Calculated properties

Compound	Space group	Method	Mass density [g/cm^3]	Energy relative to the most stable decomposition products [meV per atom]	Cohesive energy Ec [eV atom⁻¹]	Density of states at the Fermi energy [per eV per atom]
Ba₃₂Ga₁₂O	P1, no. 1	r²SCAN+rVV10	4.69	15	2.84	0.52